## Ni(cyclo[CCHCHCHCH])(NO) adsorbed on Ni/Si-terminated NiSi(111)
rev-vdW-DF2 results
remark: some starts fell apart, so it may be short-lived
nickel–nitrogen bond length in the adsorbate: 2.05 Å
nitrogen–oxygen bond length in the adsorbate: 1.52 Å

## a-SiO2 (4.1 OH/nm²), reaction O-[C4H12NSi]* + Zr(NMe2)4 → O-Zr(NMe2)3* + [C4H12NSi]NMe2 (Zr(NMe2)4 = tetrakis(dimethylamido)zirconium) at a full inhibitor layer of bis(dimethylamino)dimethylsilane (bound by SiMe2(NMe2)2 + H* → SiC4H12N* + C2H7N; 2.1 per nm²), less one molecule per cell,, 1.45 nm² cell, gas at 10 Pa
transition-state theory on ωB97M-V//r2SCAN+rVV10 results
remark: not checked against measurements; one patch of a glass that a learned potential made; the reference layer relaxed to a lower form; the slab has a lower form; with estimated vibrations
log10(net TOF / s⁻¹) at 150 °C, without competing reactions: -11.1
log10(net TOF / s⁻¹) at 250 °C, without competing reactions: -10.0
log10(net TOF / s⁻¹) at 350 °C, without competing reactions: -9.2

## an extra Mo atom in amorphous Ta2O5, Fermi level at mid-gap
r2SCAN+rVV10 on r2SCAN geometries results
remark: not checked against measurements; a learned potential made the glass
most stable charge state: 5 e

## Te-doped Pbcn Hf0.5Zr0.5O2 (6.25 cat.% Te), stress-free, one quasi-random Hf15Zr15Te2O64 cell
HSE06 on r2SCAN+rVV10 geometries results
remark: not checked against measurements
computed band-gap energy (counting any defect levels): 4.35 eV

## buckled-dimer p(2×2) phase of the clean Si0.5Ge0.5 (100) face, SiH4 adsorbed, 1.22 nm² cell, gas at 10 Pa
transition-state theory on rev-vdW-DF2//r2SCAN+rVV10 results
remark: not checked against measurements; one random arrangement of the alloy
log10 θ_eq of the intact molecule at 250 °C, neglecting reactions: -7.8

## InGaZnO4 with an amorphous structure, O atom (bonded to 3 Ga and 1 Zn; to 2 Ga and 1 Zn without the defect; 2.57 Å from the defect) at an O vacancy holding one H (charge +1; as H on metal; the missing O was bonded to 1 Ga and 2 Zn; nearest metals Zn at 1.9 Å, Zn at 2.1 Å, Ga at 2.1 Å, Zn at 2.8 Å and In at 3.3 Å)
r²SCAN results
remark: such values missed their lab check; a learned potential made the glass; includes a lasting rearrangement of the glass
¹⁷O C_Q: 2.57 MHz
asymmetry parameter η of the electric field gradient tensor: 0.66

## gas-phase reaction InH2Et → InH3 + C2H4
transition-state theory on r2SCAN-D4//PBE0-D3(BJ) results
remark: not checked against measurements
log10 of the first-order rate coefficient at the high-pressure limit, in s⁻¹, at 200 °C: -2.0
log10 of the first-order rate coefficient at the high-pressure limit, in s⁻¹, at 300 °C: 0.5
log10 of the first-order rate coefficient at the high-pressure limit, in s⁻¹, at 400 °C: 2.4

## a-InGaZnO (In:Ga:Zn = 2:3:1), O atom (neighbours Ga at 1.83 Å (which has 5 O), Ga at 1.93 Å (5 O), In at 2.15 Å (5 O); 1.93 Å from the defect) at an O vacancy holding one H (charge -1; as H on metal; the missing O was bonded to 1 In and 2 Ga; nearest metals Ga at 1.6 Å, Ga at 2.2 Å, In at 2.5 Å, Ga at 2.7 Å and Ga at 3.5 Å)
HSE06 on r2SCAN geometries results
remark: such values missed their lab check; a learned potential made the glass; it may ionize in a larger cell; metals trap two of the electrons, and in HSE06 such forms are almost never as stable as charge +1
¹⁷O C_Q: 5.38 MHz
asymmetry parameter η of the electric field gradient tensor: 0.58

## gaseous CClI2, name: chlorodiiodomethyl radical
CCSD(T)//ωB97X-D3(BJ) results
remark: not checked against measurements
vertical IP: 7.68 eV
VEA: 1.16 eV
adiabatic electron affinity: 2.36 eV
vertical detachment energy (VDE) of the anion: 3.12 eV

## fcc Cu(111) / Al3W-terminated P6322 Al5W(10-10) junction, listed from the bottom up, matched at 8:1 surface cells, strained by up to 1.9%, each crystal's close-packed rows turned from the last one's by 8°
r²SCAN results
remark: an idealized interface
bottom Cu net Bader charge per unit interface area: -9.0 e/nm²
net areal Bader charge of the upper Al5W layer: 9.0 e/nm²

## 4H-SiC(0001) with each outermost Si atom capped by a single OH, MoO2Cl2 adsorbed, 0.98 nm² cell
r2SCAN+rVV10 results
remark: on the hexagonally stacked one of this polytype's two terraces
supercell dipole moment change due to adsorption, positive when the positive end points to the vacuum: 0.17 e Å
ΔE_ZPE of adsorption: 0.01 eV
entropy change on adsorption (harmonic approximation, 250 °C, 1 bar): -161 J/(mol K)

## amorphous HfO2 with 6.7 OH per nm², Hf atom (bonded to 4 I, and to 2 O of the surface) of intact adsorbed HfI4, coverage 0.84 per nm²
HSE06 ΔSCF on r2SCAN+rVV10 geometries results
remark: its lab check passed, but had no case like this; one small patch, and a learned potential made the glass; its calibration, in a metal, may not carry over; less sure for a transition metal in a compound
Hf 4f7/2 core ionization energy (relative to the vacuum level of the surface with no adsorbate, calibrated using one experimental peak): 21.46 eV

## copper (Cu) (Fm-3m, no. 225), pair of substitutional aluminum (replacing copper) and interstitial oxygen atoms, 108-site supercell, 1.73 Å apart, sharing no host neighbours, O beside 3 Cu
r²SCAN results
shortest oxygen-copper distance: 1.88 Å

## an adlayer of N(CH3)2 on Hf/N-terminated HfN(100), 1.03 nm² cell
rev-vdW-DF2 results
remark: the program warned about an electronic state
work function for an areal density of 1.0 adsorbates per nm²: 2.93 eV
Δq_Bader per adsorbate (mean, negative for electron gain) at 1.0 nm⁻²: -0.64 e
work function for an areal density of 1.9 adsorbates per nm²: 2.99 eV
Δq_Bader per adsorbate (mean, negative for electron gain) at 1.9 nm⁻²: -0.62 e
work function for an areal density of 2.9 adsorbates per nm²: 3.06 eV
Δq_Bader per adsorbate (mean, negative for electron gain) at 2.9 nm⁻²: -0.61 e

## bond scission of adsorbed Al(CH3)3I that gives Al(CH3)3* and I* on molybdenum (110)
rev-vdW-DF2 results
remark: this method puts whole depositions too far uphill; an adsorbate has partly split; a pose with a barely broken bond is lower
reaction energy at infinite separation of the adsorbed species: -1.24 eV

## amorphous Si2N2O with 1.7 NH2, 3.4 OH and 3.4 NH per nm², HfCl4 adsorbed on a full inhibitor layer of (dimethylamino)trimethylsilane (bound by SiMe3(NMe2) + H* → SiC3H9* + C2H7N; 2.5 per nm²), less one molecule per cell,, 1.18 nm² cell
transition-state theory on HSE06-D3(BJ)//r2SCAN+rVV10 results
remark: not checked against measurements; one patch of a glass that a learned potential made; the slab has a lower form; with estimated vibrations
Arrhenius parameter E_a of molecular desorption at 250 °C: 1.20 eV
lg(k_des/s⁻¹), molecular desorption, T = 150 °C: 4.1
lg(k_des/s⁻¹), molecular desorption, T = 250 °C: 6.9
lg(k_des/s⁻¹), molecular desorption, T = 350 °C: 8.7

## O⁻ production by DEA to gas-phase SiOI with SiI as the neutral fragment
PBE0-D3(BJ)//ωB97X-D3(BJ) results
remark: not checked against measurements
thermochemical threshold at 0 K: 4.15 eV

## TiF4* + SiCl3* → TiF3* + SiCl3F* step on the (111) surface of C54-phase TiSi2 with Si termination
r2SCAN+rVV10//rev-vdW-DF2 results
remark: this method puts whole depositions too far uphill
reaction energy at infinite separation of the adsorbed species: -0.01 eV

## [Ni(OH)2(H2O)4]⁺ cation in water, octahedral, doublet
ωB97M-V/SMD//B3LYP-D4 with 12 explicit outer waters results
average combined charge of the outer solvating waters in the intrinsic atomic orbital scheme: 0.27 e

## La-doped tetragonal (P42/nmc) Hf0.5Zr0.5O2 with La on 6.25% of cation sites and compensating vacancies on 1.56% of O sites, clamped to the polar phase's (001) plane at -1% biaxial strain, in its own lowest orientation, one quasi-random Hf15Zr15La2O63 cell
PBEsol results
remark: not checked against measurements; the tetragonal cell is distorted, and is tetragonal only on average
⟨ε_∞⟩: 5.31

## transformation of CH3C(O)OOH plus SiH(OH)(SiH3)(OSiH3) into CH3COOH plus Si(OH)2(SiH3)(OSiH3) under aqueous conditions, undissociated molecules at 1 mol/L in pure water, no explicit solvent
PBE0-D3(BJ)/SMD//B3LYP-D4 results
remark: checked against only a few measurements
ΔG of reaction (25 °C): -443.2 kJ/mol

## Cl⁻ production by DEA to gas-phase ReOCl with ReO as the neutral fragment
CCSD(T)//ωB97X-D3(BJ) results
remark: not checked against measurements; some of this molecule's thresholds have a large triples correction; a ground state's spin is unsure; lacks the spin-orbit correction
thermochemical threshold at 0 K: 0.97 eV

## diamond cubic elemental silicon (Fd-3m, no. 227), complex of a C interstitial defect and a substitutional Ga impurity (C_i–Ga_Si), net spin 0 μB at charge +1 and 1 μB at charge 0, in a metastable form at charge 0
DD-r2SCAN results
remark: it has rearranged away from the named sites
offset ΔQ of the potential energy curve minima for charge states +1 and 0: 8.76 amu^½ Å
largest shift in atomic position between the relaxed +1 and 0 charge states: 1.00 Å

## Ti(OMe)4 adsorbed on bare anatase TiO2(101), coverage 0.86 per nm², intact
r2SCAN+rVV10 results
minimum Ti-O distance between adsorbate Ti and surface O: 2.10 Å
minimum O-Ti distance between adsorbate O and surface Ti: 2.04 Å
largest Ti-O bond length change, adsorbed minus free molecule: 0.151 Å
largest C-O bond length change, adsorbed minus free molecule: 0.021 Å